Q: What does DFT-PBEsol give for Zr2NiZn [P4/mmm]?
A: The Debye temperature from elastic constants is 260.6 K.

Q: What does LC-ωPBE give for Li2CdI4 [C2/m]?
A: The Debye temperature from elastic constants is 128.6 K.

Q: What does DFT-PBEsol give for Hf3Ni [P4/mmm]?
A: The Debye temperature from elastic constants is 262.7 K.

Q: What does DFT-PBEsol give for Cs2ScInI4Br2 [P-1]?
A: The Debye temperature from elastic constants is 103.0 K.

Task: estimate the DFT-HSE06 result for Ge2Pb5C [Pmm2] (remark: doubtful: it relaxed to a cell whose proportions differ from the given one's by over 8%).
Answer: Debye temperature from elastic constants 131.4 K

Q: What does DFT-PBEsol give for ordered Ni3Sb0.5As0.5 [Cmmm]?
A: The Debye temperature from elastic constants is 310.3 K.

Q: What does HSE12s give for Ni2SnIn [P4/mmm]?
A: The Debye temperature from elastic constants is 284.0 K.

Task: estimate the DFT-PBEsol result for K2TaNbO6 [Cm].
Answer: Debye temperature from elastic constants 531.0 K

Task: estimate the DFT-PBEsol result for Ra3Sr3Se2O4 [P-1].
Answer: Debye temperature from elastic constants 184.9 K

Task: estimate the DFT-PBEsol result for Li3Y6Al2In [Immm].
Answer: Debye temperature from elastic constants 322.9 K

Q: What does DFT-PBEsol give for Cd4ZnS5 [I-4m2]?
A: The Debye temperature from elastic constants is 238.8 K.

Q: What does DFT-r2SCAN give for NbMo3Pd8 [C2/m]?
A: The Debye temperature from elastic constants is 397.5 K.